## ordered Sn₀.₅Ge₀.₅ (space group P6₃mc)
LDA results
average DOS within approximately ±0.2 eV of the Fermi level: 0.044 states/eV per atom
ΔE relative to P3m1: -35.38 meV/atom

## Hf₂TiN₂O (space group I4/mmm), under 12 GPa pressure
GGA-PBEsol results
average DOS within approximately ±0.2 eV of the Fermi level: 0.437 states/eV per atom

## HfCrN (space group Cmmm), shear strain of +3.38% between the [100] and [001] directions
GGA-PBEsol results
average DOS within approximately ±0.2 eV of the Fermi level: 0.792 states/eV per atom
spin polarisation of the electronic states near the Fermi level: 11.69 %
max. atomic spin moment m_s: 0.794 μ_B

## ordered CuS₀.₇₅Se₀.₂₅ (space group P3m1)
LDA results
average DOS within approximately ±0.2 eV of the Fermi level: 0.731 states/eV per atom

## PtZn (space group P6₃/mmc)
LDA results
remark: doubtful
average DOS within approximately ±0.2 eV of the Fermi level: 0.262 states/eV per atom

## Ge₂C (space group P3m1)
GGA-PBE results
average DOS within approximately ±0.2 eV of the Fermi level: 0.220 states/eV per atom

## RuCo (space group Pm), +1.5% biaxial strain in the (001) plane, other dimensions held
LDA results
average DOS within approximately ±0.2 eV of the Fermi level: 1.440 states/eV per atom
spin polarisation of the electronic states near the Fermi level: -6.67 %
max. atomic spin moment m_s: 1.292 μ_B

## TiCoAgAl (space group P4mm), ε_biax = -3.6% in the (001) plane, all other strains zero
GGA-PBE results
average DOS within approximately ±0.2 eV of the Fermi level: 0.869 states/eV per atom
average v_F: 2.484 10⁵ m/s
E_strain: 36.70 meV/atom
direction-averaged in-plane stress σ_ip (positive for tension): -12.27 GPa

## LiCa2Mg (space group Fm-3m), -1% biaxial strain in the (001) plane
GGA-PBE results
average DOS within approximately ±0.2 eV of the Fermi level: 1.092 states/eV per atom
average v_F: 4.332 10⁵ m/s
E_strain: 0.419 meV/atom
direction-averaged in-plane stress σ_ip (positive for tension): -0.173 GPa

## Nb (space group Im3̄m)
r²SCAN results
average DOS within approximately ±0.2 eV of the Fermi level: 1.448 states/eV per atom
average v_F: 5.837 10⁵ m/s

## Sc (space group Fm3̄m)
GGA-PBEsol results
average DOS within approximately ±0.2 eV of the Fermi level: 1.962 states/eV per atom

## HfPbTe₂Se₂, 2D sheet, lattice fixed to that of HfSnTe₂Se₂
GGA-PBE results
remark: doubtful
average DOS within approximately ±0.2 eV of the Fermi level: 0.391 states/eV per atom

## Mo₃Fe₃Al₂C₂ (space group P4̄m2), under 2 GPa pressure
GGA-PBE results
average DOS within approximately ±0.2 eV of the Fermi level: 0.808 states/eV per atom
spin polarisation of the electronic states near the Fermi level: -19.68 %
max. atomic spin moment m_s: 1.686 μ_B

## Ni₂AsBr (space group P6̄m2), under 5 GPa pressure
WC results
average DOS within approximately ±0.2 eV of the Fermi level: 0.547 states/eV per atom
average v_F: 3.922 10⁵ m/s

## PtHg (space group P4/mmm)
GGA-PBEsol results
average DOS within approximately ±0.2 eV of the Fermi level: 0.272 states/eV per atom
isotropic shear modulus μ (Hill approximation): 40.37 GPa
E_VRH: 112.6 GPa
C11: 247.6 GPa
C12: 126.3 GPa
C13: 160.4 GPa

## NaCl-type YS
LDA results
average DOS within approximately ±0.2 eV of the Fermi level: 0.427 states/eV per atom
average v_F: 9.229 10⁵ m/s

## eta2-AlCu, +3% biaxial strain parallel to (001)
GGA-PBEsol results
average DOS within approximately ±0.2 eV of the Fermi level: 0.213 states/eV per atom
E_strain: 16.52 meV/atom
direction-averaged in-plane stress σ_ip (positive for tension): 6.453 GPa

## Au₂PdIn (space group P3m1)
LDA results
average DOS within approximately ±0.2 eV of the Fermi level: 0.363 states/eV per atom

## Au₃In₄Sn₂ (space group P3̄m1), +0.75% strain applied along the [0001] axis
GGA-PBEsol results
average DOS within approximately ±0.2 eV of the Fermi level: 0.353 states/eV per atom
E_strain: 0.187 meV/atom
axial stress under uniaxial loading (tensile positive): 0.485 GPa

## K₂AgCoF₆ (space group Fm3̄m), ε_biax = +1% in the (001) plane, all other strains zero
GGA-PBEsol results
remark: doubtful: the cells may differ in a second way, such as a distortion that only some of them made, so their differences needn't come from the stated change
average DOS within approximately ±0.2 eV of the Fermi level: 0.931 states/eV per atom
spin polarisation of the electronic states near the Fermi level: -70.09 %
max. atomic spin moment m_s: 2.738 μ_B

## Au4VO4 (space group I-42m), +1% uniaxial strain along [001]
GGA-PBE results
average DOS within approximately ±0.2 eV of the Fermi level: 0.339 states/eV per atom

## cubic CaVO₃ (space group Pm3̄m)
GGA-PBEsol results
average DOS within approximately ±0.2 eV of the Fermi level: 0.298 states/eV per atom

## C15b ZrNi₅
GGA-PBEsol results
average DOS within approximately ±0.2 eV of the Fermi level: 1.145 states/eV per atom
spin polarisation of the electronic states near the Fermi level: -13.50 %
max. atomic spin moment m_s: 0.172 μ_B

## MnP-type NiSi
MS2 results
average DOS within approximately ±0.2 eV of the Fermi level: 0.256 states/eV per atom